Computed values

r2SCAN+U gives MoIn2RbF8 (C2/m, no. 12) an effective density of states in the valence band at room temperature of 3.6e+19 per cm³, an energy separation to the next valence band of the same spin of 0.44 eV and an energy separation between the spin-up and spin-down valence-band maxima of 0.52 eV.

r2SCAN+rVV10 gives C12H36Br2P4Tc (I-42m) an effective density of states in the valence band at room temperature of 3.3e+20 per cm³, an energy separation to the next valence band of the same spin of 0.83 eV and an energy separation between the spin-up and spin-down valence-band maxima of 0.28 eV.

r2SCAN+U predicts that VMgF6 (C2, no. 5) has an effective density of states in the valence band at room temperature of 4e+20 per cm³, an energy separation to the next valence band of the same spin of 2.55 eV and an energy separation between the spin-up and spin-down valence-band maxima of 2.62 eV.

r2SCAN+U predicts that VZnO3 (P-1, no. 2) has an effective density of states in the valence band at room temperature of 3.6e+20 per cm³, an energy separation to the next valence band of the same spin of 0.26 eV and an energy separation between the spin-up and spin-down valence-band maxima of 1.87 eV.

r2SCAN+U gives Na2NiCl2F2 (C2/m) an effective density of states in the valence band at room temperature of 7.5e+19 per cm³, an energy separation to the next valence band of the same spin of 0.10 eV and an energy separation between the spin-up and spin-down valence-band maxima of 0.33 eV.

r²SCAN predicts that α-AgSO4 (C2/c, no. 15) has an effective density of states in the valence band at room temperature of 1.3e+20 per cm³, an energy separation to the next valence band of the same spin of 0.04 eV and an energy separation between the spin-up and spin-down valence-band maxima of 0.01 eV.

r²SCAN gives CrPS (P213, no. 198) an effective density of states in the valence band at room temperature of 6.4e+19 per cm³, an energy separation to the next valence band of the same spin of 0.00 eV and an energy separation between the spin-up and spin-down valence-band maxima of 0.07 eV.

r²SCAN gives V2YbRb3O8 (P-3m1, no. 164) an effective density of states in the valence band at room temperature of 1.1e+21 per cm³, an energy separation to the next valence band of the same spin of 0.00 eV and an energy separation between the spin-up and spin-down valence-band maxima of 0.36 eV.